DFT results

r²SCAN+rVV10 run on c-BN, Si-on-B substitution (Si_B), 1 of 27 replaced finished: energy of substitution = 5.37 eV
DFT-r2SCAN run on HfO6RuSr2 [I4/m], Na-on-Sr substitution (Na_Sr), 1 of 6 replaced (remark: doubtful: it includes the strain energy of another functional's geometry) finished: energy of substitution = 3.02 eV
DFT-r2SCAN run on CaSb2Zn2 [P-3m1], Al-on-Zn substitution (Al_Zn), 1 of 12 replaced finished: energy of substitution = 0.59 eV
LAK run on Al2AsP [R3m], Ge-on-As substitution (Ge_As), 1 of 7 replaced (remark: doubtful: it includes the strain energy of another functional's geometry) finished: energy of substitution = 2.46 eV
DFT-PBE run on BaCl2F2Mg [Cm], Se-on-Cl substitution (Se_Cl) (site 2 of 4), 1 of 8 replaced finished: energy of substitution = 3.01 eV
PET-OMat-S+D3(BJ) (machine-learned potential) run on GeO3Zn ilmenite, Ag-on-Zn substitution (Ag_Zn), 1 of 8 replaced finished: energy of substitution = 3.73 eV
optB86b-vdW run on HfS5SeSn2 [P3m1], Cl-on-Se substitution (Cl_Se), 1 of 4 replaced (remark: doubtful: it includes the strain energy of another functional's geometry) finished: energy of substitution = -0.87 eV
DFT (LDA) run on Ag2Cl5Na3 [C2/m], Br-on-Cl substitution (Br_Cl) (site 1 of 3), 1 of 15 replaced (remark: doubtful: it includes the strain energy of another functional's geometry) finished: energy of substitution = 0.33 eV
revPBE+D3(BJ) run on NiAs-type MgTe, Se-on-Te substitution (Se_Te), 1 of 24 replaced (remark: doubtful: it includes the strain energy of another functional's geometry) finished: energy of substitution = -0.82 eV
PET-OMat-S+D3(BJ) (machine-learned potential) run on Mo3S7TeW [P3m1], Sc-on-Mo substitution (Sc_Mo) (site 3 of 3), 1 of 9 replaced finished: energy of substitution = -0.60 eV
DFT-PBE run on alpha-Si3N4 [P31c], Al substituting for Si (site 1 of 2), 1 in 12 finished: energy of substitution = 1.55 eV
optB86b-vdW run on SiSnTe [P4/nmm], P-on-Te substitution (P_Te), 1 of 8 replaced (remark: doubtful: it includes the strain energy of another functional's geometry) finished: energy of substitution = 0.75 eV